Computed values

r²SCAN predicts that xenotime-type LuAsO<sub>4</sub> has a median energy of the optical transitions of 10.63 eV.

GGA-PBEsol predicts that Ti3Si4C7 (R3m) (at 1.5 GPa) has a median energy of the optical transitions of 3.671 eV.

GGA-PBEsol gives Hg<sub>2</sub>Ge<sub>2</sub>SeO (#11) a median energy of the optical transitions of 1.770 eV.

r²SCAN predicts that Ga2SeSTe (Cc, No. 9) (+1.5% shear, axes [010] and [001]) has a median energy of the optical transitions of 5.382 eV, an energy relative to the unstrained cell of 0.461 meV/atom and a shear stress of 0.355 GPa.

r²SCAN gives KRhGeS<sub>4</sub> (#74) a median energy of the optical transitions of 3.480 eV.

GGA-PBEsol gives ordered W<sub>0.75</sub>Mo<sub>0.25</sub>O<sub>3</sub> (#107) (under uniaxial strain of +2.4% in the [100] direction) a median energy of the optical transitions of 3.977 eV, an energy relative to the unstrained cell of 11.26 meV/atom and a uniaxial stress, positive in tension of 10.90 GPa.

HLE17 gives SrZrTeO<sub>6</sub> (#149) (under an applied pressure of 9 GPa) a median energy of the optical transitions of 9.997 eV.

MS0 predicts that BNH5Br (Cmc21) has a median energy of the optical transitions of 10.37 eV.

r²SCAN predicts that CuHg<sub>2</sub>AlTe<sub>4</sub> (#31) (uniaxial ε_[100] = -3%, ε<sub>⊥</sub> = 0) has a median energy of the optical transitions of 3.663 eV, an energy relative to the unstrained cell of 6.803 meV/atom and a uniaxial stress, positive in tension of -2.310 GPa.

TASK gives PbS<sub>3</sub> (#11) (under an applied pressure of 1.5 GPa) a median energy of the optical transitions of 2.337 eV.

r²SCAN gives ordered Hf<sub>0.5</sub>Zr<sub>0.5</sub>Mo<sub>2</sub>O<sub>8</sub> (#5) (biaxial ε<sub>∥</sub> = +1%, (001) plane) a median energy of the optical transitions of 6.994 eV, an energy relative to the unstrained cell of 1.335 meV/atom and a mean in-plane stress, positive in tension of 1.929 GPa.

HLE17 predicts that chalcopyrite CdGeP2 (I-42d) (+2.4% biaxial strain in the (110) plane) has a median energy of the optical transitions of 4.004 eV.

LAK gives PbN3Br (P21/m) (on the lattice of PbN3Cl) a median energy of the optical transitions of 5.830 eV.

MGGAC predicts that Li<sub>3</sub>BiO<sub>4</sub> (#217) (in the unit cell of Li<sub>3</sub>NbO<sub>4</sub>) has a median energy of the optical transitions of 9.150 eV.

r2SCAN+rVV10 predicts that CSe2 (Cmce) has a median energy of the optical transitions of 3.570 eV.

N12-SX gives KBaHgSb (#215) a median energy of the optical transitions of 2.351 eV.